Calculations on the reaction [C5H7O2]* + WCl5 → Cl* + [C5H7O2]WCl4* at a full inhibitor layer of acetylacetone (enol) (bound by Hacac → C5H7O2* + ½ H2; 3.4 per nm²) on bare (100) face of TiN (simulation cell cross-section 1.78 nm²) with r2SCAN+rVV10 (remark: not checked against measurements; other bonds change too) yield a reaction energy before product desorption, relative to the separated reactants of -1.20 eV.
Calculations on the reaction CO2* → CO* + O* on Ru(0001) with harmonic transition-state theory on rev-vdW-DF2 (remark: this method missed its lab check on barriers) yield a log10 kf(200 °C) in s⁻¹ of 10.6, a log10 kf(300 °C) in s⁻¹ of 11.2, a log10 kf(400 °C) in s⁻¹ of 11.5, a log₁₀(k_−1/s⁻¹), reverse step, per site with θ = 1 for each reacting adsorbate, T = 300 °C of -1.8 and a log10 of the reactive uptake coefficient per gas-surface collision at T = 300 °C of -0.7.
Calculations on a germanium–carbon defect pair (Ge_Si–C_Si) in beta-trisilicon tetranitride (charge -2, atom: Ge with 4 N at 1.82 to 1.88 Å, part of the defect) with HSE06 ΔSCF on r2SCAN geometries (remark: such values missed their lab check) yield a Ge 2p core-level shift with respect to Ge_Si in the 0 charge state of -1.08 eV.
Calculations on LiAg₂Al in No. 225 with RPBE (remark: not checked against measurements) yield a ρ₀ × λ, isotropic constant electron mean free path of 9.10 ×10⁻¹⁶ Ω m².
Calculations on HfCl4 adsorbed on bare C54-TiSi₂(001) slab (simulation cell cross-section 1.57 nm²) with optB88-vdW//r2SCAN+rVV10 (remark: not checked against measurements; the slab has a lower form) yield a molecular adsorption energy (negative if bound) of -3.30 eV.
Calculations on gaseous SiCl2(py) (name: dichloro(pyridine)silicon) with ωB97M-V//ωB97X-D3(BJ) yield a ΔE for cation relaxation from the neutral equilibrium structure of -0.86 eV and an E(anion, optimized) − E(anion, neutral geometry) of -0.40 eV.
Calculations on gaseous Mo(MeCp)(CO)2 (name: dicarbonyl(methylcyclopentadienyl)molybdenum) with PBE0-D3(BJ)//ωB97X-D3(BJ) (remark: not checked against measurements) yield an EA_v of 1.33 eV, an EA_ad of 1.56 eV and an anion vertical electron detachment energy (VEDE) of 1.85 eV.
With ωB97M-V//ωB97X-D3(BJ), we obtain for the reaction TaCl₃(OH)(g) + e⁻ → TaCl₃⁻(g) + OH(g) (remark: not checked against measurements; a ground state's spin is unsure) a thermochemical threshold Eth(0 K) of 3.54 eV.